Simulation summary

rhombohedral TaNaN₂ in #166 was studied in r2SCAN+rVV10 with the gap of HSE06, with independent particles, where its highest principal long-wave refractive index equals 2.90 and its energy of the single oscillator that stands for its dispersion equals 5.0 eV.
Within r2SCAN with the gap of HSE06, with independent particles, monoclinic Ga₂Sr₄O₇ in #14 is found to have a highest principal long-wave refractive index of 1.80 and an energy of the single oscillator that stands for its dispersion of 10.3 eV.
Within r2SCAN with the gap of HSE06, with independent particles, alpha-Al₄SiC₄ is found to have a highest principal long-wave refractive index of 2.70 and an energy of the single oscillator that stands for its dispersion of 6.6 eV.
monoclinic Ti₂Si₂O₇ in #12 was studied in r2SCAN with the gap of HSE06, with independent particles, where its highest principal long-wave refractive index equals 1.87 and its energy of the single oscillator that stands for its dispersion equals 9.3 eV.
trigonal Mg₂SrSb₂ in #164 was studied in r2SCAN with the gap of HSE06, with independent particles, where its highest principal long-wave refractive index equals 2.97 and its energy of the single oscillator that stands for its dispersion equals 3.9 eV.
Within r2SCAN with the gap of HSE06, with independent particles, ScInTe3 in R3m is found to have a highest principal long-wave refractive index of 3.10 and an energy of the single oscillator that stands for its dispersion of 3.4 eV.
Ca3Al3SbSi2O14 in P321 was studied in r2SCAN with the gap of HSE06, with independent particles, where its highest principal long-wave refractive index equals 1.69 and its energy of the single oscillator that stands for its dispersion equals 12.7 eV.
Within r2SCAN with the gap of HSE06, with independent particles, monoclinic WCdSr₂O₆ in #14 is found to have a highest principal long-wave refractive index of 2.06 and an energy of the single oscillator that stands for its dispersion of 8.3 eV.